First-principles data

Calculations on substitutional Bi on the Mo site at the maximum of the generalized stacking fault energy (GSFE) curve for 1/2[11-1] slip on the (112) plane in Mo (#229) with r2SCAN meta-GGA (remark: not checked against measurements) yield a segregation energy (on the site nearest the fault plane, negative if bound) of -1.300 eV.
With GGA-PBEsol, we obtain for Hf,C-codoped wurtzite Al0.67Sc0.33N with 2.08% of the cation sites occupied by Hf and 2.08% of the anion sites by C (fully relaxed Al31Sc16HfCN47 supercell, one special quasi-random structure) (remark: the same calculation in r2SCAN+rVV10 missed its lab check) an electromechanical coupling kt² of 27.8 %.
Calculations on the reaction Cl* + H* → HCl(g) (recombinative desorption) with one atom from each of two neighbouring top atoms that aren't dimerised (SiH-Cl and SiH-H) on Si(001)-2×1, otherwise covered with H, at +3.0% in-plane strain (2.51 nm² slab cell) with RPBE//r2SCAN+rVV10 (remark: r2SCAN+rVV10 missed its lab check on barriers; a lower path may exist) yield an activation barrier of 2.09 eV and a reverse barrier (from the adsorbed products) of 1.49 eV.
Calculations on oxygen vacancy with incorporated chlorine near the interface of amorphous SiO2 on amorphous InGaZnO4, model 2 (z = 5.7 Å into amorphous SiO2, with z = 0 at interface 1) with TASK (remark: one site in one model; shallow levels aren't counted) yield a stable charge across the gap of amorphous InGaZnO4 of 1 e.